Calculated properties

## CaHfNa2Te4 (No. 10), -1% (010) biaxial strain
DFT-r2SCAN results
elastic strain energy: 1.274 meV per atom
mean in-plane stress σ<sub>∥</sub> (positive = tensile): -0.679 GPa

## Mg3Y4Ga (P4/mmm), +3% biaxial strain in the (001) plane
PET-OMat-S (machine-learned potential) results
elastic strain energy: 7.311 meV per atom
mean in-plane stress σ<sub>∥</sub> (positive = tensile): 1.535 GPa

## cubic SrSnO<sub>3</sub>, +1.5% biaxial strain in the (111) plane
rigid-ion Morse (force field) results
elastic strain energy: 5.535 meV per atom
mean in-plane stress σ<sub>∥</sub> (positive = tensile): 4.305 GPa

## orthorhombic Na<sub>2</sub>NiO<sub>2</sub> (Immm), -1% biaxial strain in the (100) plane
MACE-MPA-0 (machine-learned potential) results
elastic strain energy: 1.047 meV per atom
mean in-plane stress σ<sub>∥</sub> (positive = tensile): -1.266 GPa

## trigonal PdAs<sub>2</sub>O<sub>6</sub> (P-31m), -0.5% biaxial strain in the (10-10) plane
PET-MAD-S 1.6 (machine-learned potential) results
elastic strain energy: 0.352 meV per atom
mean in-plane stress σ<sub>∥</sub> (positive = tensile): -1.117 GPa

## trigonal GaB<sub>5</sub>P<sub>6</sub> (P3m1), -1.5% biaxial strain in the (10-10) plane
GFN1-xTB (tight binding) results
elastic strain energy: 6.358 meV per atom
mean in-plane stress σ<sub>∥</sub> (positive = tensile): -5.263 GPa

## Ta6V2Pd (Immm), +1.5% uniaxial strain along [010]
SevenNet-0 (machine-learned potential) results
remark: doubtful: it relaxed to a cell whose proportions differ from the given one's by over 8%
elastic strain energy: 0.741 meV per atom
uniaxial stress (tension positive): 0.914 GPa

## tetragonal Ag<sub>8</sub>Ni (I4/mmm), +3% biaxial strain in the (001) plane, other dimensions held
DFT-PBEsol results
elastic strain energy: 21.10 meV per atom
mean in-plane stress σ<sub>∥</sub> (positive = tensile): 6.561 GPa

## tetragonal Mg<sub>3</sub>BN<sub>3</sub> (P4/mmm), +0.5% uniaxial strain along [001]
vdW-DF2 results
elastic strain energy: 0.205 meV per atom
uniaxial stress (tension positive): 1.130 GPa

## Ni2AgCu2Al5 (C2/m), +2.4% biaxial strain in the (010) plane, other dimensions held
DFT-PBEsol results
remark: doubtful
elastic strain energy: 13.60 meV per atom

## Al6AsP5 (Cm), -2% uniaxial strain along [001]
GFN1-xTB (tight binding) results
elastic strain energy: 2.643 meV per atom
uniaxial stress (tension positive): -1.960 GPa

## Nb3TaVN5 (Cm), -1% biaxial strain in the (001) plane
PET-OMAD-S (machine-learned potential) results
elastic strain energy: 4.262 meV per atom
mean in-plane stress σ<sub>∥</sub> (positive = tensile): -6.640 GPa

## high-pressure clinoenstatite (MgSiO<sub>3</sub>), +5.4% shear strain between [001] and [010]
DFT-r2SCAN results
elastic strain energy: 9.301 meV per atom
shearing stress (τ): 5.484 GPa

## monoclinic C<sub>6</sub>H<sub>9</sub>N<sub>3</sub>S<sub>2</sub> (P2<sub>1</sub>), -1.2% biaxial strain in the (001) plane
r²SCAN+D3(BJ)-ATM results
elastic strain energy: 0.190 meV per atom
mean in-plane stress σ<sub>∥</sub> (positive = tensile): -0.157 GPa

## Li2SnF6 (P321), +2% biaxial strain in the (10-10) plane, other dimensions held
MACE-MPA-0 (machine-learned potential) results
elastic strain energy: 1.809 meV per atom
mean in-plane stress σ<sub>∥</sub> (positive = tensile): 0.946 GPa

## hexagonal YPd<sub>2</sub>Al (P6<sub>3</sub>/mmc), +1% biaxial strain in the (0001) plane
PET-OMAD-S (machine-learned potential) results
elastic strain energy: 2.186 meV per atom
mean in-plane stress σ<sub>∥</sub> (positive = tensile): 1.837 GPa

## CdSn5Te6 (C2/m), +3% biaxial strain in the (001) plane, other dimensions held
DFT-r2SCAN results
elastic strain energy: 16.36 meV per atom
mean in-plane stress σ<sub>∥</sub> (positive = tensile): 2.638 GPa

## monoclinic Sr<sub>2</sub>CdGeN (P2<sub>1</sub>/m), -3% biaxial strain in the (001) plane
DFT-r2SCAN results
remark: doubtful
elastic strain energy: 15.11 meV per atom

## cubic Ba<sub>2</sub>AlNbO<sub>6</sub> (Fm-3m), +2% biaxial strain in the (111) plane
DFT-PBEsol results
elastic strain energy: 11.04 meV per atom
mean in-plane stress σ<sub>∥</sub> (positive = tensile): 7.189 GPa

## monoclinic Y<sub>5</sub>ScSb<sub>6</sub> (C2/m), +1.5% biaxial strain in the (001) plane
PET-OMat-S (machine-learned potential) results
elastic strain energy: 3.363 meV per atom
mean in-plane stress σ<sub>∥</sub> (positive = tensile): 1.220 GPa

## trigonal Fe<sub>2</sub>Si (P-3m1), -0.8% uniaxial strain along [0001]
DFT (LDA) results
elastic strain energy: 0.834 meV per atom
uniaxial stress (tension positive): -3.517 GPa

## cubic Zn<sub>3</sub>CuS<sub>4</sub> (P-43m), +3% uniaxial strain along [111]
SevenNet-0 (machine-learned potential) results
elastic strain energy: 5.309 meV per atom
uniaxial stress (tension positive): 2.867 GPa

## monoclinic NaSbS<sub>2</sub> (C2/m), -1.5% biaxial strain in the (001) plane
DFT-PBEsol results
remark: doubtful
elastic strain energy: 3.760 meV per atom

## monoclinic CoNiAgSb<sub>4</sub> (C2/m), -0.5% biaxial strain in the (010) plane
PET-OMat-S (machine-learned potential) results
elastic strain energy: 0.341 meV per atom
mean in-plane stress σ<sub>∥</sub> (positive = tensile): -0.528 GPa